Computed values

Formula  Space group  Case  Theory  Remark  Result
C  Fd-3m  interstitial Ru, in the lowest form on its migration path  r2SCAN  a rival form or path lies close; this method missed its lab check  minimum principal component of the elastic dipole tensor for q = 0 (positive = expansive) 44.7 eV; middle principal value of the elastic dipole tensor Pij at q = 0 (positive = expands the crystal) 49.3 eV; largest principal value of the elastic dipole tensor in charge state 0 (positive for lattice expansion) 96.0 eV
otherwise clean 2×1-reconstructed Ge(001) under an in-plane strain of −1.5%  -  reaction SiH2Cl* → SiHCl* + H* (decomposition of an adsorbed fragment; the group's H moves to a surface Ge atom that is three or more bonds from its site, and its Si atom bonds to a surface Ge atom that is two bonds from its site) at the two atoms of one dimer (Ge-SiH2Cl and Ge-Cl), 2.48 nm² cell  RPBE//r2SCAN+rVV10  r2SCAN+rVV10 missed its lab check on barriers; a higher saddle may lie on the way; a lower path may exist; a state with two lone dangling bonds may have a lower, spin-polarized form; other bonds change too; the reference surface relaxed to a lower form; the surface rearranged as it relaxed  activation energy 1.72 eV; barrier for the reverse reaction 1.08 eV
CH₃ on the Co/Si-terminated (100) surface of CoSi at an initial CH₂CHCH₂ coverage of 3.4 nm⁻²  -  1.17 nm² cell  r2SCAN+rVV10//rev-vdW-DF2  the same calculation in rev-vdW-DF2 missed its lab check on clean surfaces; the slab's lower magnetic state isn't used  adsorption energy E_ads (negative = bound) -1.69 eV; ΔΔE_ads vs. clean surface (positive = weaker binding) 0.58 eV
reaction Co(iPr-amd)2* → Co(iPr-amd)* + iPr-amd* on Si-terminated CoSi2(111) precovered with 5.4 Cl per nm²  -  1.49 nm² cell, iPr-amd: N,N'-diisopropylacetamidinate  rev-vdW-DF2  this method missed its lab check on clean surfaces' barriers; includes a transfer of charge that depends on the cell, and is probably overstated; a lower path may have been missed  activation barrier relative to the adsorbed reactant 2.33 eV
second transition state in the aqueous cleavage of the Si-H bond of SiH2(OH)-H by HF  -  3 further explicit waters, etchant at 1 mol/L, associative path; at this point: Si-H breaks and H transfer  ωB97M-V/SMD//B3LYP-D4  -  Wiberg bond order between the central Si and the leaving H 0.41; IAO charge on the central Si atom 1.28 e; partial charge on the leaving hydrogen from intrinsic atomic orbital analysis -0.27 e
otherwise clean InP(110)  -  reaction Cl* + H* → HCl(g) (recombinative desorption) at two top atoms that face each other across a trough (In-Cl and P-H), 1.47 nm² cell  transition-state theory on r2SCAN+rVV10  this method missed its lab check on barriers; the products lie above the transition state; the saddle may be that of another motion  log10 of k in 1/s for the activated step at a temperature of 400 °C 6.2; log10 of k in 1/s for the activated step at a temperature of 550 °C 7.6; log10 of k in 1/s for the activated step at a temperature of 700 °C 8.6
a-InZnO (In:Zn = 1:5)  -  O atom (bonded to 2 In and 2 Zn; 3.12 Å from the defect) at an O vacancy (charge +2; the missing O was bonded to 2 In and 2 Zn; nearest metals In at 2.2 Å, Zn at 2.2 Å, In at 2.4 Å, Zn at 2.5 Å and Zn at 3.2 Å)  r2SCAN  such values missed their lab check; a learned potential made the glass; the structure isn't a minimum in HSE06  oxygen-17 quadrupolar coupling C_Q 2.26 MHz; EFG asymmetry parameter η 0.51
reaction [CeF₂(H₂O)₆]²⁺ ⇌ [CeF₂(OH)(H₂O)₄]⁺ + H₂O + H⁺ in aqueous solution  -  -  ωB97M-V/SMD//B3LYP-D4 with 12 explicit outer waters  this method missed its lab check; the method's mean absolute error on like measurements is 1.6 log units  ionisation constant pKa at 25 °C 3.5; standard molar Gibbs energy of reaction at 25 °C 20.0 kJ/mol
bare monoclinic ZrO2(-111)  -  ordered monolayer of the carboxylic acid C12H24O2 (R-COOH → RCOO* + H*, R = undecyl, H* on a surface anion)  BEEF-vdW on rev-vdW-DF2 geometries  not checked against measurements; a small difference, which magnifies errors  differential reaction energy per molecule from 2.25 to 4.51 molecules/nm² (negative = favorable) -1.5 eV
12-cation-layer (112̄0) free-standing slab of La₂O₃ in the hexagonal P-3m1 phase  -  indexed on a 3.9 × 3.9 × 6.1 Å cell, bare  r2SCAN+rVV10  not checked against measurements; the k-mesh can miss a band edge  mean IE of the two faces 4.08 eV; electron affinity averaged over both surfaces 0.91 eV; calculated band gap Eg (counting any surface states) 3.17 eV
H at the Σ9 (221)[1-10] symmetric tilt grain boundary in bcc W  -  one solute atom per 0.90 nm²  RPBE  the same calculation in r2SCAN missed its lab check  E_seg at the most stable segregation site, relative to an interstitial site in bulk W (negative if bound) -0.91 eV
beta-gallium sesquioxide  C2/m  nearest-neighbor Va(O)–Ca(Ga) pair, on the Ga site with 4 O neighbours at a mean 1.84 Å and the O site with 3 Ga neighbours at a mean 1.91 Å, net spin 2 μB at charge +3 and 1 μB at charge +2  HSE06  from an extrapolated curve; such values missed their lab check  reorganisation energy λ for q = +3, starting at the q = +2 equilibrium geometry 1.16 eV; S (q = +3, from the q = +2 geometry) 31
pentatitanium trisilicide (Ti₅Si₃)  P6₃/mcm  V_Ti–Br complex, the lowest of the inequivalent Ti sites, Br next to 5 Ti and 3 Si  r2SCAN+rVV10 on rescaled r2SCAN geometries  not checked against measurements; includes the vacancy's move to another kind of site  vacancy trapping energy of interstitial bromine neglecting zero-point energy (positive when trapping is favorable) 0.34 eV; vacancy trap binding energy for the bromine interstitial (attraction positive, r2SCAN ZPVE included) 0.35 eV
diamond cubic elemental silicon  -  nearest-neighbor Nᵢ–Bi(Si) pair, charge +1, spin 1/2, about Cs symmetry, nucleus: N with 3 Si at 1.73 to 1.76 Å, part of the defect, 1.73 Å from the atom with the most spin  r2SCAN on HSE06 geometries  sensitive to the k-mesh  CQ(¹⁴N) -2.32 MHz; integrated spin magnetization in the atom's Voronoi volume 0.030 electrons
surface reaction Al(C₂H₅)₃Br* + ZrBr₃* → Al(C₂H₅)₂Br* + Zr(C₂H₅)Br₃* on an Al-terminated (110) slab of D0_23 ZrAl₃  -  -  optB88-vdW//rev-vdW-DF2  the same calculation in rev-vdW-DF2 missed its lab check  transition-state energy relative to the separately adsorbed reactants 0.33 eV
Ga3AlP4  P-43m  Au on Al's site, an ordered alloy  r2SCAN  the spin is unsure  unpaired electron number in the q = -1 state 1; unpaired electron number in the q = -2 state 0.0; on-site magnetic moment of Au in the -1 charge state, integrated over the PAW sphere 0.19 μ_B
gas-phase ligand exchange Mo((CH3)3CN)2Cl2 + BH3 → MoH((CH3)3CN)2Cl + BH2Cl  -  -  collision-limit rate theory on PW6B95-D3(BJ)//ωB97X-D3(BJ)  not checked against measurements; no saddle was found, and the real rate may be far lower; the pair may be trapped as a complex  log10 rate constant (upper bound, cm3 molecule-1 s-1, 100 °C, high-P limit) -11.8; log10 rate constant (upper bound, cm3 molecule-1 s-1, 200 °C, high-P limit) -11.0; log10 rate constant (upper bound, cm3 molecule-1 s-1, 300 °C, high-P limit) -10.5; log10 rate constant (upper bound, cm3 molecule-1 s-1, 400 °C, high-P limit) -10.1
polar Pca2₁ Hf₀.₅Zr₀.₅O₂ with cation-site fractions of 6.25% Sr and 12.5% Nb  -  stress-free, one quasi-random Hf13Zr13Nb4Sr2O64 cell, uniform polarization reversal with the polar and spacer layers swapping roles  r2SCAN+rVV10  another path to the same state is lower  V/N_cation at the transition state 35.78 Å³; calculated band gap Eg (at the transition state) 3.64 eV
polar orthorhombic hafnium(IV) oxide  Pca2₁  nearest-neighbor C(O)–C(O) pair, charge -1, spin 1/2, on the O site with 4 Hf at a mean 2.18 Å and the O site with 4 Hf at a mean 2.18 Å, about C1 symmetry, nucleus: C with 1 C at 1.48 Å and 4 Hf at 2.18 to 2.52 Å, part of the defect and with the most spin  DD-PBE0 on HSE06 geometries  the electron may be partly the host's own  carbon-13 contact hyperfine coupling 25.1 MHz; dipolar ¹³C hyperfine coupling constant T (A∥ = a_iso + 2T) 36.8 MHz; integrated spin magnetization in the atom's Voronoi volume 0.402 electrons
short-circuited RuAl(110)/ZrO₂(001)/RuAl(110) capacitor with a ferroelectric Pca2_1 film  -  8 cation planes thick, CsCl-type RuAl strained to fit the film, abrupt single-domain model, polarization counted from cubic fluorite  spin-polarized r2SCAN+rVV10 on geometries relaxed without spin  the same calculation in r2SCAN+rVV10 missed its lab check; includes any change in the interface's bonding  electron barrier change ΔΦn upon polarization switching (away from the electrode minus toward it) -0.41 eV
wurtzite ZnO  P63mc  F on O's site next to a vacancy of Zn, net spin 2 μB at charge +1 and 1 μB at charge 0  r2SCAN  one charge would lose its carrier to a band; depends on the cell's size  ΔQ (+1/0) 0.75 amu^½ Å; largest atom displacement on changing charge state, +1/0 0.05 Å
reaction N2H4* → 2 NH2* on Ru(0001) precovered with 1.9 chd per nm²  -  1.59 nm² cell, chd: 1,3-cyclohexadiene  r2SCAN+rVV10//rev-vdW-DF2  not checked against measurements  reaction energy with each species adsorbed separately -2.01 eV
amorphous In-Zn oxide (In:Zn = 1:2)  -  O atom (bonded to 2 In and 2 Zn; 2.66 Å from the defect) at interstitial H (charge -1; as a hydroxyl; nearest metals Zn at 2.2 Å, Zn at 2.5 Å, Zn at 2.6 Å, In at 2.8 Å and In at 2.9 Å)  HSE06 on r2SCAN geometries  such values missed their lab check; a learned potential made the glass; it may ionize in a larger cell; metals trap two of the electrons, and in HSE06 such forms are almost never as stable as charge +1; the sign means little, as η is near 1  oxygen-17 quadrupolar coupling C_Q -3.01 MHz
the reactant complex of the gas-phase protolysis Si(CH3)3(N(CH3)2) + CH3CH2OH → Si(CH3)2(N(CH3)2)(OCH2CH3) + CH4  -  singlet  ωB97X-D3(BJ)  -  entropy relative to the separated reactants at 298 K and 1 bar -159.6 J/(mol K); total Hirshfeld charge of the reactant 1 fragment 0.08 e
uncovered (110) surface of TiO₂ in the rutile structure  -  ligand transfer O* + Hacnac → O-H* + acnac* (acnac = 4-iminopent-2-en-2-olate), which hands acnac to a top Ti atom (originally bonded to 5 O), 1.15 nm² cell  ωB97M-V//r2SCAN+rVV10  not checked against measurements; sensitive to the slab's thickness  ΔE‡ relative to the adsorbed state 0.82 eV; transition-state energy relative to the separated reactants -1.37 eV; reverse activation barrier, Ea,rev 0.52 eV
wurtzite AlN  P63mc  Li on Al's site next to Mg on Al's site, charge 0, spin 3/2, about Cs symmetry, nucleus: N with 3 Al at 1.89 to 1.92 Å and 1 Li at 2.12 Å, 3.46 Å from the atom with the most spin, mean of 2 alike  r2SCAN on HSE06 geometries  -  CQ(¹⁴N) 5.11 MHz; integrated spin magnetization in the atom's Voronoi volume 0.685 electrons
zincblende gallium(III) antimonide  F4̄3m  point defect O(Sb), in its lowest form at each charge  DD-r2SCAN  not checked against measurements  lowest eigenvalue of the elastic dipole tensor in charge state +1, with the Fermi level at the VBM (positive for lattice expansion) -11.8 eV; intermediate principal value of the force dipole tensor (elastic dipole, positive for dilation of the crystal) in the +1 charge state, EF at the valence band top -11.8 eV; maximum principal elastic dipole, charge +1, EF − E_VBM = 0 (positive for expansion) 0.8 eV
gold dialuminide (AuAl₂)  Fm3̄m  point defect Sn(Au)  RPBE on r2SCAN geometries  not checked against measurements  solution energy of Sn relative to bulk Sn and bulk Au 2.14 eV
an extra Ti atom in amorphous SiO2  -  charge +1, Fermi level at mid-gap, mean over cells' lowest sites  r2SCAN+rVV10 on r2SCAN geometries  not checked against measurements; a learned potential made the glass  solution energy with bulk titanium as the reference state 0.54 eV; solution energy relative to an isolated Ti atom -4.34 eV
a free-standing (100) film of 6 cation layers cut from polar orthorhombic (Pca21) Hf0.5Zr0.5O2  -  polar axis c, Hf and Zr in alternate planes, 1×2 cell, bare, doped with 2 Nd for Hf and 1 O vacancy per 51 Å² cell, dopants in the outermost cation layer at the face with the lower vacuum level before doping  PBEsol on r2SCAN+rVV10 geometries  not checked against measurements; the doped film is only metastable  neodymium dissolution energy (hexagonal Nd₂O₃ in, monoclinic HfO₂ out) -0.227 eV per Nd; Δ(ΔE_vac) on doping (higher minus lower vacuum-level face of the undoped film) 1.63 eV
a-InGaO (In:Ga = 2:1)  -  In atom (bonded to 6 O at 2.06 to 2.37 Å) (the higher in coupling of 2 such), defect-free, quenched sample 4  r2SCAN with semicore states  such values missed their lab check, which had only other elements; a learned potential made the glass  ¹¹⁵In NMR quadrupolar coupling parameter C_Q 318 MHz
a-InZnO (In:Zn = 2:1)  -  In atom (bonded to 6 O; to 5 O without the defect; 3.46 Å from the defect) at interstitial H (charge -1; as H on metal; nearest metals Zn at 1.6 Å, Zn at 2.4 Å, In at 2.7 Å, In at 3.3 Å and In at 3.4 Å)  LAK on r2SCAN geometries  such values missed their lab check, which had only other elements; a learned potential made the glass; usually not the lowest form at this charge  ¹¹⁵In NMR quadrupolar coupling parameter C_Q -201 MHz